Formula	Symmetry	Case	Functional	Remark	Result	lab value
InAlPSb	R3m	(11-20) surface, 10.5 Å film	r2SCAN meta-GGA	-	ionization potential 4.89 eV	-
L12 TaCo3	Pm-3m	(111) surface, 6.2 Å film	DFT (PBE)	-	D(E) averaged from about 0.2 eV below to about 0.2 eV above E_F 1.685 states/eV per atom	-
rhombohedral Cu2InAlO4	R-3m	-	DFT (PBE)	-	calculated largest energy gap near the Fermi level 0.607 eV; calculated HOMO-LUMO gap 0.607 eV	-
trigonal V2Si3C5	P3m1	Sb-for-Si substitution (Sb_Si) (site 2 of 3), sublattice concentration 1/12	DFT-LDA	doubtful: it includes the strain energy of another functional's geometry	substitution energy 3.47 eV	-
orthorhombic Fe3CoNi2Sn6	Cmmm	-	DFT-LDA	-	D(E) averaged from about 0.4 eV below to about 0.4 eV above E_F 0.825 states/eV per atom; spin polarisation near the Fermi level -21.53 %; largest local spin magnetic moment μ_spin 1.835 μ_B	-
1T-HfSe2	P-3m1	-	PET-OMat-S+D3(BJ) (machine-learned potential)	-	average volume per atom 24.3 Å³/atom	-
Si2CGe	Cm	(010) surface, 3.4 Å film	DFT-LDA	-	electron affinity (EA) 4.16 eV	-
Ga2AlAs2Sb	P3m1	Mg substituting for Ga (next to 1 As and 3 Sb), 1 in 8	DFT (PBE)	doubtful: the moment doesn't fit the electron count, so bands are partly filled on this k-mesh	total magnetic moment per cell 0.662 μ_B; largest local spin magnetic moment μ_spin 0.073 μ_B	-
tetragonal MgSn3O4	I4mm	2D sheet, 1-layer slab	PBE+D3(BJ)	-	cleaving energy 0.50 J m-2	-
trigonal GaAl2P3	P3m1	(11-20)-oriented surface, 3.9 Å thick layer	WC	-	electron affinity (EA) 3.84 eV	-
cubic Zn4S3O	Pm-3m	-	AM05	doubtful	D(E) averaged from about 0.4 eV below to about 0.4 eV above E_F 0.083 states/eV per atom	-
monoclinic Mg3CdZn4O8	Pm	neutral Mg monovacancy (VMg) (site 3 of 3), 32 atoms per supercell, pure elements as reference	DFT (PBE)	-	defect formation energy 8.00 eV	-
BiCuSeO	P4/nmm	-	vdW-DF-cx	-	calculated electronic band gap 0.37 eV	band gap = 0.8 eV (ZrSiCuAs type, approximate)
In4SeS3	Pm-3m	-	DFT-LDA	doubtful: it includes the strain energy of another functional's geometry	formation energy referenced to the Fm-3m phases of InSe and InS 8.163 meV per atom	-
monoclinic WMoS2Te2	Cm	2D sheet, 2L	r2SCAN+D3(BJ)	-	nearest-neighbor distance averaged over all atoms 2.503 Å; thickness between the outermost atoms 10.59 Å; average layer-to-layer distance 6.907 Å	-
hexagonal LiCu2Cd	P6_3/mmc	(10-10)-oriented surface, 7.3 Å thick layer	DFT (PBE)	doubtful: it includes the strain energy of another functional's geometry	γ_surf 1.10 J m-2	-